First-principles data

TlCs4I4Cl (I4, No. 79), uniaxial ε_[100] = +1.6%, ε⊥ = 0 / r²SCAN (remark: without LO-TO splitting) / maximum zone-center phonon frequency (no LO-TO splitting): 106 1/cm
Ag3Pt (Pm-3m, No. 221), at a pressure of 8 GPa / PBEsol (remark: without LO-TO splitting) / maximum zone-center phonon frequency (no LO-TO splitting): 211 1/cm
SnIrSe4 (C2/m, No. 12), (100) plane strained biaxially by +1.6%, remaining dimensions unchanged / r²SCAN+D3(BJ) (remark: without LO-TO splitting) / maximum zone-center phonon frequency (no LO-TO splitting): 212 1/cm
BeHgMgS3 (Imm2, No. 44), (001) plane strained biaxially by -4.5%, remaining dimensions unchanged / HSE06 (remark: without LO-TO splitting) / maximum zone-center phonon frequency (no LO-TO splitting): 596 1/cm
In2SbTe (P4/mmm) / LDA (remark: without LO-TO splitting) / maximum zone-center phonon frequency (no LO-TO splitting): 141 1/cm
NiLuSiN (P4/nmm, No. 129) / SevenNet-l3i5 (machine-learned potential) (remark: without LO-TO splitting) / maximum zone-center phonon frequency (no LO-TO splitting): 692 1/cm
weberite-type La3TaO7 (Cmcm), -3% uniaxial strain along [010], other dimensions held / r²SCAN (remark: without LO-TO splitting) / maximum zone-center phonon frequency (no LO-TO splitting): 840 1/cm
ordered ZnSe0.25S0.5Te0.25 (Cm, No. 8), +3.6% [100] uniaxial strain / HSE06 (remark: without LO-TO splitting) / maximum zone-center phonon frequency (no LO-TO splitting): 281 1/cm
ordered BaS0.25Se0.75 (Pmmm, No. 47) / PET-MAD-S 1.6+D3(BJ) (machine-learned potential) (remark: without LO-TO splitting) / maximum zone-center phonon frequency (no LO-TO splitting): 191 1/cm
AgH4WNS4 (I-4, No. 82) / rVV10 (remark: without LO-TO splitting) / maximum zone-center phonon frequency (no LO-TO splitting): 3240 1/cm
InGa3P2Sb2 (R3m) / PBEsol (remark: without LO-TO splitting) / maximum zone-center phonon frequency (no LO-TO splitting): 350 1/cm
HfNbCr4 (F-43m), +3% biaxial strain in the (110) plane, other dimensions held / MACE-MPA-0 (machine-learned potential) (remark: without LO-TO splitting) / maximum zone-center phonon frequency (no LO-TO splitting): 262 1/cm
MoAlO4 (Cmmm), on the lattice of MoInO4 / r²SCAN (remark: without LO-TO splitting) / maximum zone-center phonon frequency (no LO-TO splitting): 653 1/cm
Ga2Co3B2 (Cmmm, No. 65) / r²SCAN (remark: without LO-TO splitting) / maximum zone-center phonon frequency (no LO-TO splitting): 881 1/cm
Ti4BN3 (Pm-3m, No. 221), in the unit cell of Hf4BN3 / PET-OMAD-S (machine-learned potential) (remark: without LO-TO splitting) / maximum zone-center phonon frequency (no LO-TO splitting): 531 1/cm
Ag2PdY3 (P-3m1, No. 164) / r²SCAN (remark: without LO-TO splitting) / maximum zone-center phonon frequency (no LO-TO splitting): 153 1/cm
ordered InP0.875As0.125 (F-43m, No. 216) / r²SCAN (remark: without LO-TO splitting) / maximum zone-center phonon frequency (no LO-TO splitting): 328 1/cm
Nb2C (P-3m1) / r²SCAN (remark: without LO-TO splitting) / maximum zone-center phonon frequency (no LO-TO splitting): 614 1/cm
Cu2YGaS4 (I-4), on the lattice of Cu2InGaS4 / MACE-MPA-0 (machine-learned potential) (remark: without LO-TO splitting) / maximum zone-center phonon frequency (no LO-TO splitting): 329 1/cm
BaAuZnGe2 (I4mm) / HSE06 (remark: without LO-TO splitting) / maximum zone-center phonon frequency (no LO-TO splitting): 172 1/cm
Ti6O (P-31m, No. 162), uniaxial ε_[11-20] = +2%, ε⊥ = 0 / HSE06 (remark: without LO-TO splitting) / maximum zone-center phonon frequency (no LO-TO splitting): 498 1/cm
ScNi2Si2 (I4/mmm) / PBEsol (remark: without LO-TO splitting) / maximum zone-center phonon frequency (no LO-TO splitting): 474 1/cm
Pb4HgSe2Te3 (R3m) / PBEsol (remark: without LO-TO splitting) / maximum zone-center phonon frequency (no LO-TO splitting): 132 1/cm
ZnAgIn2 (Pm, No. 6) / PBEsol (remark: without LO-TO splitting) / maximum zone-center phonon frequency (no LO-TO splitting): 173 1/cm
CuV5 (Cmmm, No. 65) / HISS (remark: without LO-TO splitting) / maximum zone-center phonon frequency (no LO-TO splitting): 332 1/cm
ordered Zr0.5Ti0.5Se2 (P2/m, No. 10), -2% [010] uniaxial strain / rVV10 (remark: without LO-TO splitting) / maximum zone-center phonon frequency (no LO-TO splitting): 270 1/cm
HgO2 (Pa-3), at 5 GPa / PBEsol (remark: without LO-TO splitting) / maximum zone-center phonon frequency (no LO-TO splitting): 810 1/cm
InBr2I (P-1, No. 2), at a pressure of 2 GPa / rVV10 (remark: doubtful: it relaxed to a cell whose proportions differ from the given one's by over 8%; without LO-TO splitting) / maximum zone-center phonon frequency (no LO-TO splitting): 232 1/cm
CsCl-type KH (Pm-3m), +1.2% biaxial strain in the (001) plane / HSE06 (remark: without LO-TO splitting) / maximum zone-center phonon frequency (no LO-TO splitting): 372 1/cm
POFCl2 (P21/c, No. 14), at a pressure of 2 GPa / rVV10 (remark: without LO-TO splitting) / maximum zone-center phonon frequency (no LO-TO splitting): 1257 1/cm
PtCu2Zn3 (P4/mmm), on the lattice of PtAu2Zn3 / HSE06 (remark: without LO-TO splitting) / maximum zone-center phonon frequency (no LO-TO splitting): 160 1/cm
SnCuPd2 (I4/mmm, No. 139), ε_biax = -3% in the (010) plane / HSE06 (remark: without LO-TO splitting) / maximum zone-center phonon frequency (no LO-TO splitting): 197 1/cm